Calculated properties

cubic sodium bromate (NaBrO3) (space group No. 198)
functional: BEEF-vdW
elastic stiffness constant C33: 44.9 GPa
elastic stiffness constant C44: 14.6 GPa
elastic stiffness constant C66: 14.6 GPa
experiment: C44 15.08 GPa (single crystal)